First-principles data

r2SCAN meta-GGA predicts that interstitial Fe at the 30° Shockley partial in Si (Fd-3m, no. 227) (Burgers vector 1/6⟨112⟩, line along ⟨110⟩, glide plane (111), core structure: glide set, with its core atoms paired along the line, one defect per 15.4 Å of line) (remark: not checked against measurements) has a charge transition level ε(+1/0) in the bulk, relative to the VBM of 0.15 eV. r²SCAN+rVV10 on rescaled rev-vdW-DF2 geometries predicts that F_Si in Ti5Si3(0001) (top surface layer, Si/Ti-terminated) (optimized geometry has F off its nominal site) (remark: the same calculation in rev-vdW-DF2 missed its lab check on pure metals; the slab may have a lower magnetic state; metastable, as the impurity lies over 1 eV lower away from the site) has a ΔE for host + HF(g) → host with F replacing one Si + ½ H2(g) + Si(s) of 0.12 eV. r²SCAN ΔSCF on r²SCAN+rVV10 geometries predicts that a surface Ir atom (bonded to 9 Ir, and to C and Si of the adsorbate; 0.4 Å above the adsorbate-free surface's top heavy atom; one of 2 alike) beside reacted SiMe3(NHSiMe3) (split into C4H13NSi2 (on Ir) and 2 × CH3 (on Ir)) on bare Ir(111) (coverage 0.98 per nm²) (remark: its lab check passed, but had no case like this; other products may be lower) has an Ir 4f7/2 core-electron binding energy (CEBE) from EF on a scale anchored to one measured line of 60.69 eV, an Ir 4f7/2 chemical shift referenced to the substrate's own Ir 4f7/2 line of -0.12 eV, an initial-state term of ΔEB(Ir 4f7/2) relative to the substrate line of -0.36 eV and a final-state term of ΔEB(Ir 4f7/2) relative to the substrate peak of 0.24 eV. ωB97M-V//ωB97X-D3(BJ) predicts that e + CdBr → Cd+ + Br- + e (ion-pair production, gas phase) (remark: not checked against measurements) has a thermochemical threshold Eth(0 K) of 7.06 eV. LDA on r²SCAN+rVV10 geometries predicts that a β-Ga2O3 film (C2/m phase, (-201) orientation, free-standing, 6 cation layers) (indexed with a = 12.2 Å, b = 3.0 Å, c = 5.8 Å, (2×1) slab, each surface with 4 adsorbed H2O per 45 Å²) (remark: not checked against measurements) has an energy relative to the bulk β (C2/m) phase and free H2O at 0 K of -244.2 meV per cation. ωB97M-V with measured sublimation enthalpies and rev-vdW-DF2's formation energy of the solid predicts that the reaction 3 Ir(acac)3(g) + 1/2 Si2Cl6(g) + 15 H2(g) → Ir3Si(s) + 9 CH3CHCH2(g) + 9 CH2CO(g) + 3 HCl(g) + 9 H2O(g) (acac: acetylacetonate) (remark: this method missed its lab check) has a change in enthalpy on reaction, ΔH, at 298 K of 8.12 eV. HSE06 on r²SCAN+rVV10 geometries gives a free-standing (001) film of 4 cation layers cut from tetragonal (P42/nmc) HfO2 (indexed on a 3.6 × 3.6 × 5.2 Å cell, with 2 H2O taken up on each face per 25 Å² cell) (remark: not checked against measurements; the film left that phase as it relaxed, and what it became depends on the search) a surface excess energy per unit area relative to the parent crystal and gaseous H2O at 0 K, averaged over both sides of -0.185 J m-2 and an E_rel w.r.t. monoclinic P21/c bulk and H2O(g) at 0 K of 81.5 meV per cation. harmonic transition-state theory on rev-vdW-DF2 predicts that AlH2(a) → AlH(a) + H(a) on CoAl(110)-Al/Co (remark: this method missed its lab check on barriers) has a 300 °C reverse rate constant per site at unit coverages, log10(k/s⁻¹) of 11.9. rev-vdW-DF2 gives CCHCHCHC adsorbed on Al/Sc-terminated Al3Sc(111) a total net Bader charge summed over the adsorbate atoms of -3.16 e, a ΔΦ (after minus before adsorption) at one adsorbate per 1.16 nm² of -0.21 eV and a highest unscaled harmonic adsorbate frequency ω_max of 3068 cm^-1. rev-vdW-DF2//r²SCAN+rVV10 predicts that the reaction Hf(OtBu)4 → C16H35HfO4* + H* (by C-H scission; Hf(OtBu)4 = tetrakis(tert-butoxo)hafnium) at a full inhibitor layer of butylphosphonic acid (bound by BuPO3H2 → PC4H10O3* + ½ H2; 5.4 per nm²), less one molecule per cell, on clean (110) surface of tungsten (1.48 nm² supercell) (remark: not checked against measurements; from a constrained structure, not a true saddle; the reference layer relaxed to a lower form) has a transition-state level, with the zero of energy at the separated reactants of 4.43 eV, a transition-state energy relative to the adsorbed state of 5.12 eV and an inhibitor-induced shift in transition-state energy (inhibited minus uninhibited surface, each at its best site) of 6.66 eV. r²SCAN-D4//ωB97X-D3(BJ) gives the gas-phase reaction Al(CH3CH(CH3)O)(CH3)2 + Si(OH)(NH2)3 → Al(OSi(NH2)3)(CH3)2 + CH3CH(CH3)OH (second reactant: a molecular model of a silanol on nitride; surface modeled: silicon nitride) (remark: not checked against measurements; the new group bends back onto the metal, which a surface may not allow) a 298 K reaction enthalpy of -63.9 kJ mol⁻¹. r²SCAN+rVV10 gives a bilayer of WSSe (Se-W-S from the bottom) on MoSSe (Se-Mo-S from the bottom) with its upper layer shifted 7/12 of the cell's long diagonal from AbA AbA stacking (sites lettered from the bottom, anions in capitals, strained to a common lattice, AbA BcB is at 1/3) (remark: not checked against measurements) an energy difference ΔE with respect to the AbA BcB stacking order of 2.88 meV per unit cell, a distance from the top atomic plane of the lower layer to the bottom atomic plane of the upper layer of 3.236 Å and an electrostatic potential of the top vacuum region relative to the bottom one of -1313.3 mV.